{"formula": "SnSi3C2Ge2", "sg": "Pm", "xc": "HLE17", "mean density of states in a window of roughly ±0.4 eV centred on EF [states/eV per atom]": 0.043}
{"formula": "WFe₄Zn", "sg": "F4̄3m", "case": "neutral Fe-on-Zn antisite, simulation box of 24 atoms", "xc": "DFT (r2SCAN)", "mean density of states in a window of roughly ±0.4 eV centred on EF [states/eV per atom]": 0.641, "spin polarization ratio near the Fermi energy [%]": 7.27, "total magnetization of the cell [Bohr magnetons]": 34.46, "maximum local spin moment [Bohr magnetons]": 3.027}
{"formula": "Au₂CuIn₂Sn", "sg": "P4̄m2", "case": "Pd dopant on a Cu site, 1 out of 4", "xc": "DFT (r2SCAN)", "mean density of states in a window of roughly ±0.4 eV centred on EF [states/eV per atom]": 0.369}
{"formula": "TaCrGaC", "sg": "P3̄m1", "case": "Si dopant on a C site (next to 6 Cr), 1 out of 8", "xc": "DFT-PBEsol", "mean density of states in a window of roughly ±0.4 eV centred on EF [states/eV per atom]": 0.642, "spin polarization ratio near the Fermi energy [%]": 0.94, "total magnetization of the cell [Bohr magnetons]": 0.371, "maximum local spin moment [Bohr magnetons]": 0.178}
{"formula": "Ca₂Pd₄AgSb₃", "sg": "P4̄m2", "case": "In dopant on a Pd site (site 1 of 3), dopant: In, 25%", "xc": "r2SCAN+SOC", "mean density of states in a window of roughly ±0.4 eV centred on EF [states/eV per atom]": 0.328}
{"formula": "Ti₂Rh", "sg": "I4/mmm", "case": "Ca dopant on a Rh site, dopant: Ca, 11.1%", "xc": "hybrid DFT (HSE06)", "mean density of states in a window of roughly ±0.4 eV centred on EF [states/eV per atom]": 0.466}
{"formula": "CmO₂", "sg": "Fm3̄m", "case": "Cl dopant on an O site, 1 out of 16", "xc": "TM", "remark": "doubtful", "mean density of states in a window of roughly ±0.4 eV centred on EF [states/eV per atom]": 0.603, "spin polarization ratio near the Fermi energy [%]": 100}
{"formula": "Ti4Si3Ge", "sg": "P2/m", "case": "As substituting for Si (site 1 of 3), 8.33% As", "xc": "HSEsol", "mean density of states in a window of roughly ±0.4 eV centred on EF [states/eV per atom]": 0.375}
{"formula": "LaY5Bi6", "sg": "C2/m", "xc": "DFT (r2SCAN)", "mean density of states in a window of roughly ±0.4 eV centred on EF [states/eV per atom]": 0.125}
{"formula": "Hf₅Zn₃", "sg": "P4/mmm", "xc": "DFT-PBEsol", "mean density of states in a window of roughly ±0.4 eV centred on EF [states/eV per atom]": 0.643}
{"formula": "HfTaSnS₆", "sg": "P3m1", "case": "F dopant on a S site (site 3 of 6), 1 out of 24", "xc": "HSE06+D3(BJ)", "mean density of states in a window of roughly ±0.4 eV centred on EF [states/eV per atom]": 0.238}
{"formula": "CaRhN", "sg": "P4₂/mmc", "case": "Al dopant on a Rh site, 1 out of 8", "xc": "TM", "mean density of states in a window of roughly ±0.4 eV centred on EF [states/eV per atom]": 0.436}
{"formula": "ZrNiSi", "sg": "Pnma", "case": "neutral Ni interstitial, simulation box of 24 atoms", "xc": "DFT-PBEsol", "remark": "doubtful: the average over energy may be far from the value at the Fermi level itself, and can even change the other way", "mean density of states in a window of roughly ±0.4 eV centred on EF [states/eV per atom]": 0.522}
{"formula": "Mg₃Y₃IrAgCu", "sg": "P3", "xc": "hybrid DFT (HSE06)", "mean density of states in a window of roughly ±0.4 eV centred on EF [states/eV per atom]": 0.642}
{"formula": "YbAgO2", "sg": "R-3m", "case": "neutral O interstitial, 28-atom cell", "xc": "DFT (r2SCAN)", "remark": "doubtful", "mean density of states in a window of roughly ±0.4 eV centred on EF [states/eV per atom]": 2.278}
{"formula": "Sc₄BiSe₃", "sg": "Pmmm", "case": "neutral H interstitial defect, simulation box of 32 atoms", "xc": "DFT (LDA)", "mean density of states in a window of roughly ±0.4 eV centred on EF [states/eV per atom]": 0.587}
{"formula": "L12 TiIr3", "sg": "Pm-3m", "xc": "DFT (LDA)", "mean density of states in a window of roughly ±0.4 eV centred on EF [states/eV per atom]": 0.751}
{"formula": "TaV₂Ni₆Zn₃", "sg": "Cmmm", "xc": "AM05", "mean density of states in a window of roughly ±0.4 eV centred on EF [states/eV per atom]": 0.662}
{"formula": "Ti₂Hf₂MoC₅", "sg": "R3̄m", "xc": "r2SCAN+SOC", "mean density of states in a window of roughly ±0.4 eV centred on EF [states/eV per atom]": 0.225}
{"formula": "RhPtSi", "sg": "F-43m", "case": "Fe substituting for Pt, 1 in 8", "xc": "MS-B86bl", "mean density of states in a window of roughly ±0.4 eV centred on EF [states/eV per atom]": 0.347, "spin polarization ratio near the Fermi energy [%]": -12.09, "total magnetization of the cell [Bohr magnetons]": 3.047, "maximum local spin moment [Bohr magnetons]": 2.812}
{"formula": "SrNi4In2", "sg": "I4/mcm", "case": "Sn substituting for In, 1 in 8", "xc": "hybrid DFT (HSE06)", "mean density of states in a window of roughly ±0.4 eV centred on EF [states/eV per atom]": 0.538}
{"formula": "Si₄CGe₃", "sg": "Pmm2", "case": "Bi dopant on a Si site (site 8 of 8), dopant: Bi, 6.25%", "xc": "GFN1-xTB (tight binding)", "mean density of states in a window of roughly ±0.4 eV centred on EF [states/eV per atom]": 0.143}
{"formula": "Ca₃Pt₄Zn₇", "sg": "P1̄", "case": "Cd dopant on a Zn site (next to 3 Pt and 5 Zn), 1 out of 14", "xc": "HISS", "mean density of states in a window of roughly ±0.4 eV centred on EF [states/eV per atom]": 0.308}
{"formula": "VNi", "sg": "Cmmm", "xc": "SG4", "mean density of states in a window of roughly ±0.4 eV centred on EF [states/eV per atom]": 0.974}